Mg3Ir3Ga2B (space group No. 189), 193Ir Mössbauer effect | r2SCAN meta-GGA | quadrupole splitting (Ir) 2.24 mm/s | field gradient Vzz (Ir) 14.3 ×10²¹ V/m² | field gradient's asymmetry (Ir) 0.29